Simulation summary

| compound | space group | case | theory | remark | result |
|---|---|---|---|---|---|
| single Ni adatom on β-Si3N4(10-10) with 4.5 NH2 and 4.5 NH per nm² | - | not reacted with the substrate | HSE06+D3(BJ)//r2SCAN+rVV10 | the same calculation in r2SCAN+rVV10 missed its lab check; may include a change of the surface itself; an atom lies within the surface | binding energy against the free atom (positive if bound) 1.12 eV |
| non-defective Hf-O bond near the HfO2-on-Si(001) interface | - | 1.7 Å into the amorphous HfO2 from interface 1, the upper (001) face of Si against HfO2, total charge 0, reaction: among the atoms of Hf-O + HF, a step that breaks Si-O, O-Hf, O-H and Hf-F and forms Si-F, O-H and O-Hf | DFT (r2SCAN) | one path at one site in one model; an end point may not be fully relaxed; not checked against measurements | energy of the initial state relative to the neutral site alone and HF in the gas -0.88 eV; energy of the final state relative to the neutral site alone and HF in the gas 0.61 eV |
| alpha-Al2O3 | R-3c | C on O's site next to a vacancy of O, net spin 0 μB at charge +2 and 1 μB at charge +1, in a metastable form at charge +1 | DD-r2SCAN | it has rearranged away from the named sites; a lower electronic state was found; the carrier changes its orbital on the way; such barriers missed their lab check, and real ones can be far lower | Marcus capture barrier (electron capture at charge +2) 0.94 eV |
| Cu in place of W at the WSi2(110) (tetragonal) / TiN(111) (N-terminated) coincidence interface | - | Γ = 1/0.71 atoms/nm², 4:9 interface supercell, twisted by 0.2°, TiN lattice strained 1.2% and 0.4% | RPBE | the same calculation in r2SCAN missed its lab check; an idealized interface, with no sites tried inside the TiN; the fracture surfaces are metastable | Rice-Wang change in the work of separation per solute atom (negative if embrittling) (solute on the WSi2 fracture surface) -1.63 eV |